DFT results

| Formula | System | Functional | Average distance from the phosphorus atom in the uppermost atomic layer to the host atoms bonded to it [Å] | Average P–host bond length for P in the second atomic layer [Å] | Mean P–host bond distance with P in the 3rd atomic layer [Å] | ⟨d(P–host)⟩, layer 4 [Å] | d_avg of the P–host bonds with P in atomic layer 6 [Å] |
|---|---|---|---|---|---|---|---|
| clean GaAs(110) surface under +3.0% in-plane strain | neutral P atom on As's site, 1.44 nm² cell | r²SCAN+rVV10 | 2.36 | 2.41 | 2.42 | 2.42 | 2.42 |